First-principles data

Calculations on Na<sub>3</sub>TaO<sub>4</sub> (sodium orthotantalate) (I-43m) with r²SCAN (remark: without LO-TO splitting) yield a highest zone-center phonon of 792 cm⁻¹.
With HSE06 with spin-orbit coupling, we obtain for NbSe<sub>2</sub>I<sub>2</sub> (C2/m) an excess of the least direct gap over the band gap by HSE06 with spin-orbit coupling of 0.10 eV and a narrowing of HSE06's band gap by spin-orbit coupling of 0.02 eV.
With r²SCAN, we obtain for Hf<sub>2</sub>BiP (P6<sub>3</sub>/mmc) a density of 11.66 g/cm³, an energy above competing phases of -62 meV/atom, a cohesive energy of 5.51 eV/atom and a states at Fermi level of 0.23 per eV per atom.
Calculations on CsCuCl<sub>2</sub> (Cmcm) with r2SCAN+rVV10 yield a holes' distance to the next band at their edge of 0.11 eV, an electrons' least distance to the next band, among the states near their edge of 1.21 eV, a holes' least distance to the next band, among the states near their edge of 0.02 eV, a distance from the electrons' edge to the other spin's of 0.00 eV and a distance from the holes' edge to the other spin's of 0.00 eV.